Simulation summary

Crystal & Symmetry & Case & Theory & Result \\
\hline
tetragonal Cr2 In1 Se4 & I4$_1$/amd, no. 141 & - & DFT-PBEsol & density of states within about 0.4 eV of the Fermi level 0.374 states/eV per atom; spin polarisation near the Fermi level 22.64 %; largest spin moment on one atom 3.061 μB \\
monoclinic Re1 S6 Se2 Ta3 & Cm, no. 8 & - & HSE06+D3(BJ) & density of states within about 0.4 eV of the Fermi level 0.278 states/eV per atom \\
In4Au3SnBi & P3m1 & Zn substituting for In (site 4 of 4), 1 in 16 & DFT (r2SCAN) & density of states within about 0.4 eV of the Fermi level 0.345 states/eV per atom \\
Nb2SSe3 & P-6m2 & neutral N interstitial, 36-atom cell & HSE06+D3(BJ) & density of states within about 0.4 eV of the Fermi level 0.495 states/eV per atom \\
V7Al & R-3m & Si substituting for Al, 1 in 4 & HSE12s & density of states within about 0.4 eV of the Fermi level 0.897 states/eV per atom \\
anti-ThCr2Si2-type La$_2$BiO$_2$ & - & vanadium at the La position, substitution level 1/10 & BLYP & density of states within about 0.4 eV of the Fermi level 0.288 states/eV per atom; spin polarisation near the Fermi level 38.26 %; net spin moment of the cell 2.039 μB; largest spin moment on one atom 1.832 μB \\
orthorhombic O4 Zr3 & Fmmm, no. 69 & - & hybrid DFT (HSE06) & density of states within about 0.4 eV of the Fermi level 0.179 states/eV per atom \\
tetragonal Ag3 Ga4 In1 Sr2 & P$\bar{4}$m2, no. 115 & neutral Ag-site vacancy (5-fold site), calculated in a cell of 30 atoms & HLE17 & density of states within about 0.4 eV of the Fermi level 0.511 states/eV per atom \\
tetragonal Ag1 Al3 Ba1 & I4mm, no. 107 & neutral Ag-on-Al antisite defect (5-fold site), calculated in a cell of 25 atoms & HISS & density of states within about 0.4 eV of the Fermi level 0.342 states/eV per atom \\
Ba2CuGe3 & Fmmm & neutral Cu-on-Ge antisite (site 1 of 2), 24-atom cell & DFT-PBEsol & density of states within about 0.4 eV of the Fermi level 0.484 states/eV per atom \\
tetragonal O4 Pt1 Rb3 & I4/mmm, no. 139 & neutral Rb-site vacancy (4-fold site), calculated in a cell of 32 atoms & BEEF-vdW & density of states within about 0.4 eV of the Fermi level 1.000 states/eV per atom \\
RhPd3 & Pm-3m & - & DFT (r2SCAN) & density of states within about 0.4 eV of the Fermi level 1.597 states/eV per atom \\